Calculated properties

| formula | symmetry | case | functional | remark | A_iso(¹⁷⁷Hf) [MHz] | axial part (A∥ − A_iso)/2 of the ¹⁷⁷Hf hyperfine tensor [MHz] |
|---|---|---|---|---|---|---|
| baddeleyite-type hafnia | - | substitutional Lu on the Hf site complexed with substitutional Ta on the Hf site, charge -1, spin 1/2, about C1 symmetry, nucleus: Hf with 7 O at 2.04 to 2.24 Å, 3.41 Å from the atom with the most spin | PBEsol on HSE06 geometries | hardly checked against measurements for such a metal; the isotropic part lacks core polarization | 24.8 | -0.46 |
| HZO | Pc | substitutional Sr on the Hf site complexed with substitutional W on the Hf site, polar orthorhombic phase, Hf and Zr in alternate (001) planes, charge -2, spin 1, about C1 symmetry, nucleus: Hf with 7 O at 2.04 to 2.24 Å, 3.47 Å from the atom with the most spin | DFT-HSE06 | hardly checked against measurements for such a metal; the isotropic part lacks core polarization | 7.08 | 0.30 |